First-principles data

Q: What does HSE06 hybrid DFT give for Te on O's site in α-quartz SiO2 [P3221] (charge +1, spin 1/2, about C1 symmetry, nucleus: Si with 3 O at 1.59 to 1.60 Å and 1 Te at 2.47 Å, 2.47 Å from the atom with the most spin, mean of 2 alike) (remark: the isotropic part lacks core polarization)?
A: The ²⁹Si A-tensor principal component of least magnitude is 25.3 MHz, the ²⁹Si principal hyperfine coupling constant (intermediate in magnitude) is 25.6 MHz and the largest-magnitude principal value of the ²⁹Si hyperfine tensor is 29.1 MHz.